Simulation summary

O diffusion along the coincidence interface of Ir(111) with Ti-terminated TiN(111), matched at 16:13 surface cells, rotated by 13.9°, TiN strained by 0.8% and 0.8% by RPBE (remark: the same calculation in r2SCAN missed its lab check; an idealized interface) → Em of interstitial O along [-101] 1.43 eV, Em of interstitial O along [1-21] 1.43 eV